- HfTi2VO8 in Pm, +2.4% [100] uniaxial strain, lateral dimensions fixed: HSEsol largest spin moment on one atom 0.786 μB
- In6PAs5 in P3m1, +2.4% (0001) biaxial strain: GFN1-xTB (tight binding) energy relative to the unstrained cell 8.037 meV/atom, mean in-plane stress, positive in tension 1.954 GPa